First-principles data

lithium hexahydridoplatinate(IV) (Li₂PtH₆) [Fm3̄m], (111) slab, 11.4 Å thin film by DFT (PBEsol) -> ionization energy 6.02 eV
(112̄0) Pb₂SnS₂Te surface [P3̄m1], 8.5 Å thin film by r2SCAN meta-GGA -> mean distance to the nearest neighbour 2.741 Å, distance between the film's outermost nuclei 6.929 Å, shortest distance between two atoms 2.607 Å
Ba₂AuGa₃Al₄ [P4̄m2], neutral antisite Al on the Ga sublattice (AlGa) (4-fold site), 30 atoms per supercell by HSE06 hybrid DFT -> density of states within about 0.4 eV of the Fermi level 0.294 states/eV per atom
NiPtSi4 [P4/mmm] by MACE-MPA-0 (machine-learned potential) -> bulk modulus 144 GPa
(001) Ti₂NiAs surface [P2₁/m], 13.1 Å thin film by SCAN+rVV10 -> density of states within about 0.2 eV of the Fermi level 0.985 states/eV per atom
(100) SrMgZnGe₂ surface [I4̄m2], 4.4 Å thin film by SG4 (remark: doubtful: it includes the strain energy of another functional's geometry) -> surface energy 0.88 J/m2
Ta₂NbSb [P4₂/mmc], Cr incorporated on the Nb sublattice (CrNb), 1/8 substitution by r2SCAN meta-GGA -> density of states within about 0.4 eV of the Fermi level 0.455 states/eV per atom
Cr₂FeRhN [P4/mmm], neutral missing Cr atom (VCr), 30 atoms per supercell by DFT (PBEsol) (remark: doubtful) -> density of states within about 0.4 eV of the Fermi level 1.114 states/eV per atom, spin polarisation near the Fermi level -8.15 %, net spin moment of the cell 3.145 μB, largest spin moment on one atom 1.371 μB